Computed values

* clean (-111) surface of monoclinic HfO2, one impact of a neutral 15 eV Ar atom, incident along the normal, aimed at a point 0.1 Å from the highest atom, which is O, on a line that passes 0.10 Å from O at the top and 1.82 Å from Hf 0.9 Å below the top, slab at 0 K, depths below the host's highest atom, negative above it: r2SCAN molecular dynamics (remark: one trajectory, not a mean) depth of the projectile (at 1.3 fs) -3.34 Å, depth of the projectile (at 8.9 fs) -2.69 Å, depth of the projectile (at 16.7 fs) -2.04 Å, depth of the projectile (at 25.8 fs) -1.42 Å, depth of the projectile (at 28.1 fs) -1.31 Å, depth of the projectile (at 66.8 fs) -1.18 Å
* the gas-phase dissociative ionization e⁻ + ReO3H → ReO3 + H⁺ + 2 e⁻: CCSD(T)//ωB97X-D3(BJ) (remark: not checked against measurements; some of this molecule's thresholds have a large triples correction) thermochemical threshold energy at 0 K 17.07 eV
* polar Pca2₁ Hf0.5Zr0.5O2 containing La on 18.8% of cation sites together with compensating O-site vacancies on 4.69% of O sites, fully relaxed (zero stress), one Hf13Zr13La6O61 SQS realization, single ferroelectric domain, Voigt axes 1 ∥ long lattice vector and 3 ∥ P counted from fluorite: PBEsol (remark: not checked against measurements) elastic constant C44 69 GPa, elastic constant C55 61 GPa, elastic constant C66 77 GPa
* intermetallic BaMg2Pb2 (P4/nmm), r2SCAN lattice parameters and atomic positions: r2SCAN + Boltzmann transport with a constant mean free path (remark: this method missed its lab check; the mean Hall coefficient's sign depends on the scattering that is assumed; so anisotropic that a polycrystal's value can lie far from the mean; numerically unsure, as it hardly conducts in one direction) ordinary weak-field Hall coefficient at 295 K (negative if electron-like) (field along a) 8.72 ×10⁻¹⁰ m³/C, ordinary weak-field Hall coefficient at 295 K (negative if electron-like) (field along c) 3.90 ×10⁻¹⁰ m³/C, ordinary weak-field Hall coefficient at 295 K (negative if electron-like) (averaged over directions) 7.11 ×10⁻¹⁰ m³/C
* gas-phase reaction Hf(CH2SiMe3)Cl3 → HfCl3 + CH2SiMe3: CCSD(T)//PBE0-D3(BJ) (remark: not checked against measurements) bond dissociation enthalpy at 298 K 337.5 kJ/mol
* the gas-phase dissociation CHF2CN⁻ (much stretched) → CHFCN + F⁻, parent molecule: difluoroacetonitrile: ωB97M-V//ωB97X-D3(BJ) (remark: not checked against measurements; the ion is at best metastable; a dipole-bound anion wouldn't show in this basis) dissociation energy at 0 K 1.02 eV
* amorphous Ta2O5 with 4.7 OH/nm², reaction C5H13O2Si* + H2 → C5H14O2Si + H* at a full inhibitor layer of trimethoxy(propyl)silane (bound by Si(nPr)(OMe)3 + H* → SiC5H13O2* + CH4O; 1.6 per nm²), 1.27 nm² supercell, gas pressure 10 Pa: transition-state theory on rev-vdW-DF2//r2SCAN+rVV10 (remark: r2SCAN+rVV10 missed its lab check on layers' densities and losses; one patch of a glass that a learned potential made; the loss may only thin the layer; the slab has a lower form) log10 of the net rate per site in s⁻¹, ignoring competing reactions (150 °C) -24.4, log10 of the net rate per site in s⁻¹, ignoring competing reactions (250 °C) -19.2, log10 of the net rate per site in s⁻¹, ignoring competing reactions (350 °C) -15.7, log10 of the net rate per site in s⁻¹, ignoring competing reactions (450 °C) -13.2
* amorphous Al2O3 with 7.2 OH groups/nm², surface O atom (bonded to H and Al, and to Si of the adsorbate; 0.1 Å below the adsorbate-free surface's top heavy atom) beside intact adsorbed SiCl4, θ = 0.90 nm⁻²: r2SCAN+rVV10 (remark: one small patch, and a learned potential made the glass; the surface is metastable, as it has a lower form; a bond of the surface opens) bond length O-H 0.98 Å, bond length O-Al 1.89 Å, bond length O-Si (to the adsorbate) 1.73 Å